Calculated properties

## Ni adatom on Ni/Si-terminated fluorite NiSi2(110), ideal bulk termination
DFT (r2SCAN) results
remark: this method missed its lab check on pure metals' adatoms; which defect holds an off-stoichiometry is unsure; a lower path may exist; this ideal face wouldn't be stable in equilibrium
total activation energy of diffusion (E_form + E_mig), direction perpendicular to [1̄10], stoichiometric crystal at 300 °C: 3.04 eV

## iridium monosilicide (space group Pnma), Ir self-interstitial (Irᵢ)
DFT-PBEsol results
remark: the same calculation in r2SCAN missed its lab check on diffusion in compounds; the perfect crystal would probably distort at 0 K; the crystal distorts easily, so it may depend on the cell; may not be converged with the cell's size
activation energy Q for diffusion ∥ b, defect formation energy plus migration barrier, stoichiometric compound at 300 °C: 3.63 eV